Simulation summary

amorphous SiO$_{2}$ surface bearing 4.1 OH groups per nm², reaction O-H* + MoO2Cl2 → O-MoO2Cl* + HCl at a full inhibitor layer of butyl(dimethylamino)dimethylsilane (bound by SiMe2(nBu)(NMe2) + H* → SiC6H15* + C2H7N; 2.1 per nm²), less one molecule per cell,, A = 1.45 nm² per cell by HSE06-D3(BJ)//r2SCAN+rVV10 (remark: not checked against measurements; one patch of a glass that a learned potential made; the slab has a lower form) => energy of the transition state with respect to the separated reactants 0.01 eV, surface reaction barrier starting from the adsorbed state 0.80 eV, ΔE, separated reactants → adsorbed products -0.55 eV, ΔE$_{r}$ for non-interacting reactants going to non-interacting products -0.15 eV
pristine Cu(111), reaction Hf(NMe2)4 → Hf(NMe2)3* + NMe2* (Hf(NMe2)4 = tetrakis(dimethylamido)hafnium) at a full inhibitor layer of pyridine (bound by pyridine → C5H4N* + ½ H2; 4.7 per nm²), less one molecule per cell,, A = 1.48 nm² per cell by rev-vdW-DF2//r2SCAN+rVV10 (remark: not checked against measurements; from a constrained structure, not a true saddle; the inhibitors move aside, over an unknown barrier) => energy of the transition state with respect to the separated reactants 2.11 eV, surface reaction barrier starting from the adsorbed state 2.89 eV
amorphous HfO2 with 6.7 OH per nm², reaction C6H11O* + H2 → C6H12O + H* at a full inhibitor layer of 3-hexyne (bound by hexyne + H* → C6H11*; 2.5 per nm²), 1.19 nm² cell by r2SCAN+rVV10 (remark: this method missed its lab check on layers' densities and losses; a lower path may exist; one patch of a glass that a learned potential made; the reference surface relaxed to a lower form) => energy of the transition state with respect to the separated reactants 1.52 eV
amorphous Al$_{2}$O$_{3}$ surface bearing 7.2 OH groups per nm², reaction [C8H17S]* + Mo(CO)6 → [C8H17S]Mo(CO)5* + CO at a full inhibitor layer of 1-octanethiol (bound by OctSH + OH* → C8H17S* + H2O; 4.5 per nm²), less one molecule per cell,, A = 1.11 nm² per cell by r2SCAN+rVV10 (remark: not checked against measurements; an unconfirmed saddle; one patch of a glass that a learned potential made; the slab has a lower form) => energy of the transition state with respect to the separated reactants 1.99 eV, surface reaction barrier starting from the adsorbed state 2.47 eV
NH$_{2}$/NH-terminated amorphous Si$_{3}$N$_{4}$ (4.3 NH$_{2}$/nm², 4.3 NH/nm²), reaction N-H* + MoO2Cl2 → N-MoO2Cl* + HCl at a full inhibitor layer of CF3COOH (bound by CF3COOH + NH2* → C2O2F3* + NH3; 3.4 per nm²), A = 1.16 nm² per cell by rev-vdW-DF2//r2SCAN+rVV10 (remark: not checked against measurements; its edge-sharing tetrahedra may be unusually reactive; one patch of a glass that a learned potential made; the slab has a lower form) => energy of the transition state with respect to the separated reactants 0.76 eV, surface reaction barrier starting from the adsorbed state 1.30 eV, ΔE, separated reactants → adsorbed products 0.48 eV, ΔE$_{r}$ for non-interacting reactants going to non-interacting products 0.30 eV
pristine Ru(0001), reaction HfCl4 → HfCl3* + Cl* at a full inhibitor layer of ethanol (bound by EtOH → C2H5O* + ½ H2; 5.7 per nm²), A = 1.57 nm² per cell by optB88-vdW//r2SCAN+rVV10 (remark: not checked against measurements; a higher saddle may lie on the way; from a constrained structure, not a true saddle; the inhibitors move aside, over an unknown barrier; the top may be a constrained point on the way into the layer) => energy of the transition state with respect to the separated reactants 0.04 eV, TS energy on the inhibited surface relative to that on the uninhibited surface, each at its best site 2.29 eV
amorphous Si$_{2}$N$_{2}$O network, reaction Si-N + HF → Si-F + H-N of one molecule with one Si-N bond, one 1.73 Å bond picked for low TS energy and forming Si–N–Si angles of 116° and 123°, with 3 O and 1 N on the attacked Si and 3 Si on the leaving N by r2SCAN+rVV10 (remark: barely checked against measurements; a learned potential made the glass; other bonds change too; probably about 0.2 eV too low, to judge by coupled cluster on molecules; the highest of 2 saddles; the attacked bond doesn't fully break) => E(TS) − E(free molecule) − E(empty glass) 0.00 eV, E$_{a}$ (from the molecule's lowest state next to the bond) 0.33 eV
otherwise uncovered (11-20) surface of GaN, reaction H2(g) + CH3* → H* + CH4(g) (exchange with a surface group; the molecule's H atom bonds to the surface group's C atom, and the rest of the molecule stays on the surface) at a surface Ga atom, N-H at a neighbouring site, 1.14 nm² periodic surface cell by RPBE//r2SCAN+rVV10 (remark: not checked against measurements) => E$_{TS}$ − E(separated reactants) 1.42 eV, energy barrier of the reverse surface reaction, from adsorbed products 1.25 eV
bare W(110), reaction Hf(NMe2)4 → C8H23HfN4* + H* (by C-H scission; Hf(NMe2)4 = tetrakis(dimethylamido)hafnium) at a full inhibitor layer of C6H6 (bound by C6H6 → C6H5* + ½ H2; 2.7 per nm²), less one molecule per cell,, 1.48 nm² cell by rev-vdW-DF2//r2SCAN+rVV10 (remark: not checked against measurements) => energy of the transition state with respect to the separated reactants -0.39 eV, surface reaction barrier starting from the adsorbed state 0.51 eV, TS energy on the inhibited surface relative to that on the uninhibited surface, each at its best site 2.65 eV, ΔE, separated reactants → adsorbed products -1.60 eV
hydroxylated monoclinic ZrO2(-111), with 4.5 bridging OH per nm², reaction Zr(NMe2)4 → Zr(NMe2)3* + NMe2* (Zr(NMe2)4 = tetrakis(dimethylamido)zirconium) at a full inhibitor layer of bis(dimethylamino)dimethylsilane (bound by SiMe2(NMe2)2 + H* → SiC4H12N* + C2H7N; 2.3 per nm²), 1.33 nm² cell by optB88-vdW//r2SCAN+rVV10 (remark: not checked against measurements; from a constrained structure, not a true saddle; the reference layer relaxed to a lower form) => energy of the transition state with respect to the separated reactants 4.77 eV, surface reaction barrier starting from the adsorbed state 5.59 eV, TS energy on the inhibited surface relative to that on the uninhibited surface, each at its best site 6.21 eV
amorphous Ta$_{2}$O$_{5}$ surface bearing 4.7 OH groups per nm², reaction MoF6 → MoF5* + F* (with one of the surface's O pulled off it and onto the Mo in the product's settled form), A = 1.27 nm² per cell by ωB97M-V//r2SCAN+rVV10 (remark: r2SCAN+rVV10 missed its lab check on barriers; one patch of a glass that a learned potential made; the slab has a lower form) => energy of the transition state with respect to the separated reactants -0.98 eV
Si$_{28}$B$_{6}$P$_{4}$O$_{75}$ model of BPSG with three B and two P for every 14 Si, reaction P-O + H2O → P-OH + H-O of one molecule with one P-O bond, for one 1.57 Å P–O bond chosen for a low-energy transition state, attacked P bonded to 4 O, leaving O bonded to 1 P and 1 Si with a bond angle of 128° by PBE0-D3(BJ) on r2SCAN+rVV10 geometries (remark: barely checked against measurements; the glass is a bond-switching model; probably about 0.2 eV too low, to judge by coupled cluster on molecules; the highest of 2 saddles; the H passes by way of another atom; a higher saddle may lie on the way) => E(TS) − E(free molecule) − E(empty glass) 0.88 eV, E$_{a}$ (from the molecule's lowest state next to the bond) 1.34 eV
clean TiN(100) surface, reaction Ru(EtCp)2 → C14H17Ru* + H* (by C-H scission, on the surface's metal atoms; Ru(EtCp)2 = bis(ethylcyclopentadienyl)ruthenium) at a full inhibitor layer of N,N-dimethylaniline (bound by PhNMe2 → C8H10N* + ½ H2; 2.2 per nm²), less one molecule per cell,, A = 1.78 nm² per cell by rev-vdW-DF2//r2SCAN+rVV10 (remark: not checked against measurements; a higher saddle may lie on the way; an unconfirmed saddle; its electronic state is in doubt) => energy of the transition state with respect to the separated reactants 1.45 eV, surface reaction barrier starting from the adsorbed state 2.65 eV, TS energy on the inhibited surface relative to that on the uninhibited surface, each at its best site 0.97 eV
pristine Pt(111), reaction Ru(chd)(CO)3 → Ru(chd)(CO)2* + CO* (Ru(chd)(CO)3 = tricarbonyl(1,3-cyclohexadiene)ruthenium), A = 1.07 nm² per cell by r2SCAN+rVV10 (remark: this method missed its lab check on barriers; a lower path may exist; its electronic state is in doubt) => energy of the transition state with respect to the separated reactants -3.30 eV
pristine Mo(110), reaction [O]* + Mo(CO)6 → [O]Mo(CO)5* + CO at a full inhibitor layer of butanoic acid (bound by nPrCOOH → C4H7O* + O* + ½ H2; 3.9 per nm²), less one molecule per cell,, A = 1.54 nm² per cell by optB88-vdW//r2SCAN+rVV10 (remark: not checked against measurements; from a constrained structure, not a true saddle) => energy of the transition state with respect to the separated reactants 0.18 eV, surface reaction barrier starting from the adsorbed state 0.91 eV
amorphous TiO2, reaction Ti-O + H2O → Ti-OH + H-O of one molecule with one Ti-O bond, lowest found in a search over such bonds by rev-vdW-DF2 on r2SCAN+rVV10 geometries (remark: barely checked against measurements; a learned potential made the glass; probably about 0.2 eV too low, to judge by coupled cluster on molecules; the search is unsure in glasses with a metal; the attacked bond doesn't fully break) => E(TS) − E(free molecule) − E(empty glass) -0.25 eV